Computed values

We ran HSE06 (relaxed in HSE06) on an O vacancy binding two H atoms in amorphous In-Ga-Zn-O (In:Ga:Zn = 10:1:1) (mean over sites) (remark: a learned potential made the glass; not checked against measurements; a larger cell would probably lower r2SCAN's barrier at most sites) and found that its minimum single-hop activation energy for 2 M–H → H₂ (q = 0) is 1.33 eV.
When an intact H₂ molecule in the interstitial space of amorphous In–Ga–Zn oxide (In/Ga/Zn = 1/4/1) (mean over sites beside voids) is calculated with r²SCAN (remark: a learned potential made the glass; not checked against measurements), the lowest single-jump migration energy E_m of H₂ (charge 0) is 1.13 eV and the minimum energy barrier for a single hop from H₂ to one H on a metal atom plus a hydroxyl, charge 0 is 0.75 eV.
When an O vacancy with two H inside, in non-crystalline InGaZnO₄ (mean over sites) is calculated with HSE06 (relaxed in HSE06) (remark: a learned potential made the glass; not checked against measurements), the lowest energy barrier for converting two metal-bonded hydrogen atoms into one metal-bonded hydrogen and a hydroxyl group in a single hop (charge state 0) is 1.34 eV and the ΔE‡ of the lowest-barrier H hop among metals, defect charge 0 is 0.77 eV.
When the H₂ interstitial in amorphous Ga-Zn oxide with a cation ratio of Ga:Zn = 2:1 (mean over sites beside voids) is calculated with HISS (remark: a learned potential made the glass; not checked against measurements), the lowest single-jump migration energy E_m of H₂ (charge 0) is 0.78 eV and the minimum energy barrier for a single hop from H₂ to one H on a metal atom plus a hydroxyl, charge 0 is 0.94 eV.
When H_i defect in amorphous In-Ga-Zn oxide, cation ratio In:Ga:Zn = 1:2:1 (mean over sites) is calculated with HSE06 (relaxed in HSE06) (remark: a learned potential made the glass; not checked against measurements), the lowest barrier for a single proton hop to another O in the +1 charge state is 0.79 eV.
When interstitial H in amorphous In-Ga-Zn oxide (In:Ga:Zn = 2:1:2) (mean over sites) is calculated with HISS (remark: a learned potential made the glass; not checked against measurements; in r2SCAN it would probably ionise first at some sites), the ΔE‡ of the lowest-barrier H hop among metals, defect charge -1 is 0.95 eV.
When an intact H₂ molecule in the interstitial space of amorphous In–Ga–Zn oxide (In/Ga/Zn = 2/1/3) (mean over sites beside voids) is calculated with HSE06 (relaxed in HSE06) (remark: a learned potential made the glass; not checked against measurements), the minimum energy barrier for a single hop from H₂ to one H on a metal atom plus a hydroxyl, charge 0 is 0.51 eV and the lowest single-jump migration energy E_m of H₂ (charge 0) is 1.03 eV.
When interstitial H in amorphous In-Ga-Zn oxide (In:Ga:Zn = 3:1:2) (mean over sites) is calculated with HSE06 (relaxed in HSE06) (remark: a learned potential made the glass; not checked against measurements; in r2SCAN it would probably ionise first at some sites), the ΔE‡ of the lowest-barrier H hop among metals, defect charge -1 is 0.83 eV.
When H_i defect in amorphous In-Ga-Zn oxide, cation ratio In:Ga:Zn = 1:3:2 (mean over 5 sites with 1 In + 2 Zn around the hydroxyl's O) is calculated with HSE06 (remark: a learned potential made the glass; not checked against measurements), the lowest barrier for a single proton hop to another O in the +1 charge state is 0.77 eV.
When H_i in a-Ga-Zn-O (Ga:Zn = 1:1) (mean over 3 sites with 1 Ga around the site) is calculated with HSE06 (remark: a learned potential made the glass; not checked against measurements; in r2SCAN it would probably ionise first at some sites; a larger cell would probably lower r2SCAN's barrier at some sites), the lowest single-hop barrier from metal-bound H to hydroxyl, charge state -1 is 0.99 eV.
When the H₂ interstitial in amorphous In-Zn oxide with a cation ratio of In:Zn = 1:5 (mean over sites beside voids) is calculated with HISS (remark: a learned potential made the glass; not checked against measurements), the minimum energy barrier for a single hop from H₂ to one H on a metal atom plus a hydroxyl, charge 0 is 0.48 eV and the lowest single-jump migration energy E_m of H₂ (charge 0) is 0.70 eV.
We ran HSE06 on H_i in a-Ga-Zn-O (Ga:Zn = 1:5) (mean over 4 sites with 3 Zn around the site) (remark: a learned potential made the glass; not checked against measurements) and found that its ΔE‡ of the lowest-barrier H hop among metals, defect charge -1 is 0.96 eV.
When an O vacancy with one H inside, in amorphous GaZnO (cation ratio Ga:Zn = 5:1) (mean over sites) is calculated with HISS (remark: a learned potential made the glass; not checked against measurements), the lowest single-hop barrier from metal-bound H to hydroxyl, charge state +1 is 1.46 eV and the ΔE‡ of the lowest-barrier H hop among metals, defect charge +1 is 1.65 eV.
When an O vacancy holding one H in amorphous In-Ga-Zn oxide (In:Ga:Zn = 1:1:2) (mean over 3 sites with 1 In + 2 Zn around the site) is calculated with HSE06 (remark: a learned potential made the glass; not checked against measurements), the lowest single-hop barrier from metal-bound H to hydroxyl, charge state +1 is 1.19 eV and the ΔE‡ of the lowest-barrier H hop among metals, defect charge +1 is 1.45 eV.
When an intact H₂ molecule in the interstitial space of amorphous In–Ga–Zn oxide (In/Ga/Zn = 2/3/1) (mean over sites beside voids) is calculated with HISS (remark: a learned potential made the glass; not checked against measurements), the minimum energy barrier for a single hop from H₂ to one H on a metal atom plus a hydroxyl, charge 0 is 0.68 eV and the lowest single-jump migration energy E_m of H₂ (charge 0) is 1.05 eV.
We ran HSE06 on oxygen vacancy in amorphous indium–zinc oxide (In:Zn atomic ratio 1:1) (mean over 4 sites with 1 In + 3 Zn around the O site) (remark: a learned potential made the glass; not checked against measurements) and found that its E_m,min for one vacancy hop, q = +2 is 0.35 eV.
When H_i defect in amorphous In-Ga-Zn oxide, cation ratio In:Ga:Zn = 5:1:3 (mean over sites) is calculated with HISS (remark: a learned potential made the glass; not checked against measurements), the lowest barrier for a single proton hop to another O in the +1 charge state is 0.79 eV.
When an O vacancy holding one H in amorphous In-Zn oxide (In:Zn = 5:1) (mean over sites) is calculated with DD-PBE0 (remark: a learned potential made the glass; not checked against measurements; in r2SCAN it would probably ionise first at some sites), the lowest single-hop barrier from metal-bound H to hydroxyl, charge state +1 is 1.16 eV.
When oxygen vacancy in amorphous indium–zinc oxide (In:Zn atomic ratio 1:3) (mean over 8 sites with 1 In + 3 Zn around the O site) is calculated with HSE06 (remark: a learned potential made the glass; not checked against measurements), the E_m,min for one vacancy hop, q = +2 is 0.50 eV.
We ran r²SCAN on interstitial H in amorphous In-Zn oxide (In:Zn = 2:1) (mean over sites) (remark: a learned potential made the glass; not checked against measurements) and found that its lowest barrier for a single proton hop to another O in the +1 charge state is 0.72 eV.
When H_i in a-In-Zn-O (In:Zn = 1:2) (mean over sites) is calculated with DD-PBE0 (remark: a learned potential made the glass; not checked against measurements; only 5 of 28 sites gave a value; in r2SCAN it would probably ionise first at some sites; a larger cell would probably lower r2SCAN's barrier at most sites), the lowest single-hop barrier from metal-bound H to hydroxyl, charge state -1 is 1.06 eV.
We ran HSE06 on oxygen vacancy in amorphous In–Ga–Zn–O (In:Ga:Zn = 4:1:1) (mean over 5 sites with 2 In + 1 Ga around the O site) (remark: a learned potential made the glass; not checked against measurements) and found that its E_m,min for one vacancy hop, q = +2 is 0.66 eV.
We ran DD-PBE0 on an O vacancy holding two H in amorphous In-Ga-Zn oxide (In:Ga:Zn = 1:3:6) (mean over sites) (remark: a learned potential made the glass; not checked against measurements) and found that its lowest energy barrier for converting two metal-bonded hydrogen atoms into one metal-bonded hydrogen and a hydroxyl group in a single hop (charge state 0) is 1.26 eV and its ΔE‡ of the lowest-barrier H hop among metals, defect charge 0 is 0.82 eV.
When H_i in a-In-Ga-O (In:Ga = 1:5) (mean over 9 sites with 1 In + 1 Ga around the site) is calculated with HSE06 (remark: a learned potential made the glass; not checked against measurements; in r2SCAN it would probably ionise first at some sites), the ΔE‡ of the lowest-barrier H hop among metals, defect charge -1 is 0.93 eV.